PBEsol + non-self-consistent spin-orbit coupling on rescaled r2SCAN geometries predicts that an unsupported nanowire of diameter 0.46 nm with its axis along [100], made of RhSi (No. 198) (6 atoms per repeat, as Rh3Si3, 300 K, current along the wire) (remark: not checked against measurements; partly reconstructed from the ideal cut) has a ballistic conductance at E − E_F = -0.2 eV of 2.78 G₀, a ballistic conductance at E − E_F = -0.1 eV of 2.99 G₀, a ballistic conductance at E − E_F = +0.1 eV of 3.02 G₀ and a ballistic conductance at E − E_F = +0.2 eV of 3.70 G₀.
r²SCAN predicts that a free-standing 0.86 nm diameter [111] nanowire of Mo (Im-3m) (10 atoms per repeat, 300 K, current along the wire) (remark: not checked against measurements; magnetic here, unlike the bulk, perhaps spuriously; functionals differ widely on its moments; another spin state competes; the k-mesh may miscount a channel) has a ballistic conductance at E − E_F = -0.2 eV of 9.01 G₀, a ballistic conductance at E − E_F = -0.1 eV of 9.33 G₀, a ballistic conductance at E − E_F = +0.1 eV of 11.5 G₀ and a ballistic conductance at E − E_F = +0.2 eV of 13.0 G₀.
PBEsol + non-self-consistent spin-orbit coupling gives a free-standing 1.48 nm diameter [100] nanowire of Pt (Fm-3m) (45 atoms per repeat, 300 K, current along the wire) (remark: not checked against measurements; the k-mesh may miscount a channel) a conductance in the ballistic limit of 16.6 G₀, a Sharvin conductance per unit area of 0.746 ×10¹⁵ S/m², a ballistic conductance per unit area normalised by its bulk value of 0.424 and a conductivity relative to bulk at the same constant relaxation time of 0.140.
r²SCAN predicts that an unsupported nanowire of diameter 1.65 nm with its axis along [100], made of WSi2 (No. 139) (51 atoms per repeat, as W17Si34, 300 K, current along the wire) (remark: not checked against measurements; magnetic here, unlike the bulk, perhaps spuriously; functionals differ widely on its moments; the k-mesh may miscount a channel) has a ballistic conductance at E − E_F = -0.2 eV of 9.16 G₀, a ballistic conductance at E − E_F = -0.1 eV of 9.23 G₀, a ballistic conductance at E − E_F = +0.1 eV of 8.75 G₀ and a ballistic conductance at E − E_F = +0.2 eV of 7.31 G₀.
r²SCAN predicts that an unsupported nanowire of diameter 0.58 nm with its axis along [2-1-10], made of MoP (No. 187) (6 atoms per repeat, as Mo3P3, 300 K, current along the wire) (remark: not checked against measurements; magnetic here, unlike the bulk, perhaps spuriously; functionals differ widely on its moments; its moments gain little, and may vanish with more k-points; another spin state competes) has a ballistic conductance at E − E_F = -0.2 eV of 2.70 G₀, a ballistic conductance at E − E_F = -0.1 eV of 2.99 G₀, a ballistic conductance at E − E_F = +0.1 eV of 2.88 G₀ and a ballistic conductance at E − E_F = +0.2 eV of 1.90 G₀.
RPBE on rescaled r2SCAN geometries predicts that an unsupported nanowire of diameter 0.47 nm with its axis along [100], made of RuSi (No. 221) (4 atoms per repeat, as Ru2Si2, 300 K, current along the wire) (remark: not checked against measurements) has a conductance in the ballistic limit of 3.36 G₀, a Sharvin conductance per unit area of 1.50 ×10¹⁵ S/m², a ballistic conductance per unit area normalised by its bulk value of 3.38 and a conductivity relative to bulk at the same constant relaxation time of 1.34.
RPBE on rescaled PBEsol geometries gives an unsupported nanowire of diameter 0.93 nm with its axis along [10-10], made of Co (No. 194) (28 atoms per repeat, 300 K, current along the wire) (remark: not checked against measurements) a ballistic conductance at E − E_F = -0.2 eV of 6.45 G₀, a ballistic conductance at E − E_F = -0.1 eV of 7.43 G₀, a ballistic conductance at E − E_F = +0.1 eV of 7.75 G₀ and a ballistic conductance at E − E_F = +0.2 eV of 7.89 G₀.
r²SCAN predicts that an unsupported nanowire of diameter 0.55 nm with its axis along [100], made of Mo3Si (No. 223) (8 atoms per repeat, as Mo6Si2, 300 K, current along the wire) (remark: not checked against measurements; magnetic here, unlike the bulk, perhaps spuriously) has a conductance in the ballistic limit of 1.65 G₀, a Sharvin conductance per unit area of 0.535 ×10¹⁵ S/m², a ballistic conductance per unit area normalised by its bulk value of 0.648, a conductivity relative to bulk at the same constant relaxation time of 0.644 and a percentage of ballistic conductance carried by majority-spin electrons of 40 %.
r²SCAN predicts that an unsupported nanowire of diameter 1.52 nm with its axis along [110], made of RhAl (No. 221) (58 atoms per repeat, as Al29Rh29, 300 K, current along the wire) (remark: not checked against measurements; magnetic here, unlike the bulk, perhaps spuriously; its moments gain little, and may vanish with more k-points; the k-mesh may miscount a channel) has a conductance in the ballistic limit of 7.79 G₀, a Sharvin conductance per unit area of 0.332 ×10¹⁵ S/m², a ballistic conductance per unit area normalised by its bulk value of 0.807, a conductivity relative to bulk at the same constant relaxation time of 0.448 and a percentage of ballistic conductance carried by majority-spin electrons of 51 %.
r²SCAN predicts that an unsupported nanowire of diameter 1.57 nm with its axis along [110], made of Cu (No. 225) (43 atoms per repeat, 300 K, current along the wire) (remark: not checked against measurements) has a ballistic conductance at E − E_F = -0.2 eV of 27.1 G₀, a ballistic conductance at E − E_F = -0.1 eV of 27.6 G₀, a ballistic conductance at E − E_F = +0.1 eV of 28.9 G₀ and a ballistic conductance at E − E_F = +0.2 eV of 28.5 G₀.
r²SCAN predicts that an unsupported nanowire of diameter 0.96 nm with its axis along [100], made of IrAl (No. 221) (16 atoms per repeat, as Al8Ir8, 300 K, current along the wire) (remark: not checked against measurements) has a conductance in the ballistic limit of 7.65 G₀, a Sharvin conductance per unit area of 0.826 ×10¹⁵ S/m², a ballistic conductance per unit area normalised by its bulk value of 2.56 and a conductivity relative to bulk at the same constant relaxation time of 2.22.
RPBE on rescaled r2SCAN geometries predicts that an unsupported nanowire of diameter 0.65 nm with its axis along [001], made of CuAl2 (No. 140) (11 atoms per repeat, as Al7Cu4, 300 K, current along the wire) (remark: not checked against measurements; partly reconstructed from the ideal cut) has a ballistic conductance at E − E_F = -0.2 eV of 2.81 G₀, a ballistic conductance at E − E_F = -0.1 eV of 2.98 G₀, a ballistic conductance at E − E_F = +0.1 eV of 2.11 G₀ and a ballistic conductance at E − E_F = +0.2 eV of 0.773 G₀.
RPBE on rescaled r2SCAN geometries gives a free-standing 0.6 nm diameter [010] nanowire of NiSi (Pnma) (8 atoms per repeat, as Ni4Si4, 300 K, current along the wire) (remark: not checked against measurements) a ballistic conductance at E − E_F = -0.2 eV of 1.84 G₀, a ballistic conductance at E − E_F = -0.1 eV of 2.71 G₀, a ballistic conductance at E − E_F = +0.1 eV of 4.76 G₀ and a ballistic conductance at E − E_F = +0.2 eV of 2.85 G₀.
r²SCAN predicts that an unsupported nanowire of diameter 0.42 nm with its axis along [100], made of CoSi2 (No. 225) (6 atoms per repeat, as Co2Si4, 300 K, current along the wire) (remark: not checked against measurements; magnetic here, unlike the bulk, perhaps spuriously) has a conductance in the ballistic limit of 1.49 G₀, a Sharvin conductance per unit area of 0.817 ×10¹⁵ S/m², a ballistic conductance per unit area normalised by its bulk value of 1.03, a conductivity relative to bulk at the same constant relaxation time of 1.15 and a percentage of ballistic conductance carried by majority-spin electrons of 100 %.
PBEsol + non-self-consistent spin-orbit coupling on rescaled r2SCAN geometries gives an unsupported nanowire of diameter 0.55 nm with its axis along [100], made of PtAl (No. 198) (8 atoms per repeat, as Al4Pt4, 300 K, current along the wire) (remark: not checked against measurements; partly reconstructed from the ideal cut) a conductance in the ballistic limit of 3.50 G₀, a Sharvin conductance per unit area of 1.14 ×10¹⁵ S/m², a ballistic conductance per unit area normalised by its bulk value of 5.79 and a conductivity relative to bulk at the same constant relaxation time of 8.06.
RPBE on rescaled r2SCAN geometries gives an unsupported nanowire of diameter 1.03 nm with its axis along [110], made of Ag (No. 225) (14 atoms per repeat, 300 K, current along the wire) (remark: not checked against measurements) a ballistic conductance at E − E_F = -0.2 eV of 9.97 G₀, a ballistic conductance at E − E_F = -0.1 eV of 10.0 G₀, a ballistic conductance at E − E_F = +0.1 eV of 9.96 G₀ and a ballistic conductance at E − E_F = +0.2 eV of 9.99 G₀.
r²SCAN predicts that an unsupported nanowire of diameter 1.22 nm with its axis along [0001], made of Ru (No. 194) (37 atoms per repeat, 300 K, current along the wire) (remark: not checked against measurements; magnetic here, unlike the bulk, perhaps spuriously; functionals differ widely on its moments; the k-mesh may miscount a channel) has a conductance in the ballistic limit of 9.80 G₀, a Sharvin conductance per unit area of 0.646 ×10¹⁵ S/m², a ballistic conductance per unit area normalised by its bulk value of 0.385, a conductivity relative to bulk at the same constant relaxation time of 0.105 and a percentage of ballistic conductance carried by majority-spin electrons of 56 %.
r²SCAN predicts that an unsupported nanowire of diameter 0.81 nm with its axis along [010], made of TiSi2 (No. 70) (with a the shortest axis and c the longest, 30 atoms per repeat, as Ti10Si20, 300 K, current along the wire) (remark: not checked against measurements; partly reconstructed from the ideal cut; magnetic here, unlike the bulk, perhaps spuriously; functionals differ widely on its moments) has a conductance in the ballistic limit of 1.42 G₀, a Sharvin conductance per unit area of 0.216 ×10¹⁵ S/m², a ballistic conductance per unit area normalised by its bulk value of 0.363, a conductivity relative to bulk at the same constant relaxation time of 0.161 and a percentage of ballistic conductance carried by majority-spin electrons of 33 %.
RPBE on rescaled r2SCAN geometries gives an unsupported nanowire of diameter 0.85 nm with its axis along [111], made of NiAl (No. 221) (24 atoms per repeat, as Al12Ni12, 300 K, current along the wire) (remark: not checked against measurements) a conductance in the ballistic limit of 7.44 G₀, a Sharvin conductance per unit area of 0.980 ×10¹⁵ S/m², a ballistic conductance per unit area normalised by its bulk value of 0.936 and a conductivity relative to bulk at the same constant relaxation time of 0.672.
PBEsol + non-self-consistent spin-orbit coupling on rescaled r2SCAN geometries gives an unsupported nanowire of diameter 0.76 nm with its axis along [100], made of W (No. 229) (9 atoms per repeat, 300 K, current along the wire) (remark: not checked against measurements) a ballistic conductance at E − E_F = -0.2 eV of 7.40 G₀, a ballistic conductance at E − E_F = -0.1 eV of 8.91 G₀, a ballistic conductance at E − E_F = +0.1 eV of 10.9 G₀ and a ballistic conductance at E − E_F = +0.2 eV of 9.79 G₀.
PBEsol on rescaled r2SCAN geometries gives an unsupported nanowire of diameter 0.65 nm with its axis along [100], made of Nb (No. 229) (6 atoms per repeat, 300 K, current along the wire) (remark: not checked against measurements; functionals differ widely on its moments; its moments gain little, and may vanish with more k-points) a ballistic conductance at E − E_F = -0.2 eV of 7.69 G₀, a ballistic conductance at E − E_F = -0.1 eV of 7.40 G₀, a ballistic conductance at E − E_F = +0.1 eV of 6.37 G₀ and a ballistic conductance at E − E_F = +0.2 eV of 8.40 G₀.
RPBE on rescaled r2SCAN geometries predicts that an unsupported nanowire of diameter 1.06 nm with its axis along [100], made of MoSi2 (No. 139) (21 atoms per repeat, as Mo7Si14, 300 K, current along the wire) (remark: not checked against measurements; functionals differ widely on its moments; its moments gain little, and may vanish with more k-points) has a ballistic conductance at E − E_F = -0.2 eV of 7.99 G₀, a ballistic conductance at E − E_F = -0.1 eV of 7.66 G₀, a ballistic conductance at E − E_F = +0.1 eV of 5.41 G₀ and a ballistic conductance at E − E_F = +0.2 eV of 6.06 G₀.
RPBE on rescaled r2SCAN geometries predicts that an unsupported nanowire of diameter 0.83 nm with its axis along [110], made of Ta (No. 229) (14 atoms per repeat, 300 K, current along the wire) (remark: not checked against measurements; functionals differ widely on its moments) has a conductance in the ballistic limit of 6.08 G₀, a Sharvin conductance per unit area of 0.853 ×10¹⁵ S/m², a ballistic conductance per unit area normalised by its bulk value of 0.507 and a conductivity relative to bulk at the same constant relaxation time of 0.274.
PBEsol on rescaled r2SCAN geometries gives an unsupported nanowire of diameter 0.58 nm with its axis along [2-1-10], made of Pd2Si (No. 189) (12 atoms per repeat, as Pd8Si4, 300 K, current along the wire) (remark: not checked against measurements; partly reconstructed from the ideal cut) a ballistic conductance at E − E_F = -0.2 eV of 0.734 G₀, a ballistic conductance at E − E_F = -0.1 eV of 1.64 G₀, a ballistic conductance at E − E_F = +0.1 eV of 1.64 G₀ and a ballistic conductance at E − E_F = +0.2 eV of 1.06 G₀.
PBEsol on rescaled r2SCAN geometries predicts that an unsupported nanowire of diameter 0.46 nm with its axis along [010], made of PtSi (No. 62) (4 atoms per repeat, as Pt2Si2, 300 K, current along the wire) (remark: not checked against measurements; the relaxation wasn't fully converged; functionals differ widely on its moments; its moments gain little, and may vanish with more k-points; another spin state competes) has a conductance in the ballistic limit of 4.51 G₀, a Sharvin conductance per unit area of 2.11 ×10¹⁵ S/m², a ballistic conductance per unit area normalised by its bulk value of 4.86 and a conductivity relative to bulk at the same constant relaxation time of 3.36.
r²SCAN gives an unsupported nanowire of diameter 0.47 nm with its axis along [110], made of Al3Sc (No. 221) (6 atoms per repeat, as Al4Sc2, 300 K, current along the wire) (remark: not checked against measurements; another spin state competes) a ballistic conductance at E − E_F = -0.2 eV of 1.97 G₀, a ballistic conductance at E − E_F = -0.1 eV of 2.00 G₀, a ballistic conductance at E − E_F = +0.1 eV of 2.82 G₀ and a ballistic conductance at E − E_F = +0.2 eV of 2.56 G₀.
RPBE on rescaled r2SCAN geometries gives an unsupported nanowire of diameter 0.48 nm with its axis along [100], made of RuAl (No. 221) (4 atoms per repeat, as Al2Ru2, 300 K, current along the wire) (remark: not checked against measurements) a ballistic conductance at E − E_F = -0.2 eV of 4.89 G₀, a ballistic conductance at E − E_F = -0.1 eV of 4.10 G₀, a ballistic conductance at E − E_F = +0.1 eV of 3.16 G₀ and a ballistic conductance at E − E_F = +0.2 eV of 2.96 G₀.
r²SCAN gives an unsupported nanowire of diameter 0.45 nm with its axis along [001], made of TiAl (No. 123) (indices of the four-atom cell, 4 atoms per repeat, as Al2Ti2, 300 K, current along the wire) (remark: not checked against measurements; magnetic here, unlike the bulk, perhaps spuriously) a conductance in the ballistic limit of 1.50 G₀, a Sharvin conductance per unit area of 0.736 ×10¹⁵ S/m², a ballistic conductance per unit area normalised by its bulk value of 1.04, a conductivity relative to bulk at the same constant relaxation time of 1.19 and a percentage of ballistic conductance carried by majority-spin electrons of 67 %.
PBEsol on rescaled r2SCAN geometries gives an unsupported nanowire of diameter 1.21 nm with its axis along [100], made of CoSi (No. 198) (48 atoms per repeat, as Co24Si24, 300 K, current along the wire) (remark: not checked against measurements; functionals differ widely on its moments; the k-mesh may miscount a channel) a conductance in the ballistic limit of 3.83 G₀, a Sharvin conductance per unit area of 0.257 ×10¹⁵ S/m², a ballistic conductance per unit area normalised by its bulk value of 3.40, a conductivity relative to bulk at the same constant relaxation time of 2.27 and a percentage of ballistic conductance carried by majority-spin electrons of 48 %.
r2SCAN on rescaled PBEsol geometries predicts that an unsupported nanowire of diameter 1.06 nm with its axis along [111], made of CoAl (No. 221) (38 atoms per repeat, as Al19Co19, 300 K, current along the wire) (remark: not checked against measurements) has a ballistic conductance at E − E_F = -0.2 eV of 3.73 G₀, a ballistic conductance at E − E_F = -0.1 eV of 4.58 G₀, a ballistic conductance at E − E_F = +0.1 eV of 7.01 G₀ and a ballistic conductance at E − E_F = +0.2 eV of 7.06 G₀.
r²SCAN gives an unsupported nanowire of diameter 1.33 nm with its axis along [0001], made of WC (No. 187) (38 atoms per repeat, as W19C19, 300 K, current along the wire) (remark: not checked against measurements; partly reconstructed from the ideal cut; magnetic here, unlike the bulk, perhaps spuriously; functionals differ widely on its moments; the k-mesh may miscount a channel) a conductance in the ballistic limit of 9.09 G₀, a Sharvin conductance per unit area of 0.503 ×10¹⁵ S/m², a ballistic conductance per unit area normalised by its bulk value of 2.27, a conductivity relative to bulk at the same constant relaxation time of 1.41 and a percentage of ballistic conductance carried by majority-spin electrons of 53 %.
r²SCAN gives a free-standing 1.69 nm diameter [110] nanowire of Ir (Fm-3m) (43 atoms per repeat, 300 K, current along the wire) (remark: not checked against measurements; the k-mesh may miscount a channel) a ballistic conductance at E − E_F = -0.2 eV of 47.4 G₀, a ballistic conductance at E − E_F = -0.1 eV of 43.6 G₀, a ballistic conductance at E − E_F = +0.1 eV of 44.4 G₀ and a ballistic conductance at E − E_F = +0.2 eV of 41.1 G₀.